compound	system	theory	remark	E(+1/-1) − EV, with EV of amorphous La2O3 [eV]
missing O atom with F added, near the boundary of amorphous La2O3 on amorphous SiO2	within non-crystalline SiO2, 0.3 Å from interface no. 1	HSE06	one site in one model; the glass itself may hold the carrier; includes a wider rearrangement of the stack; its depth differs with its charge; this method missed its lab check	3.72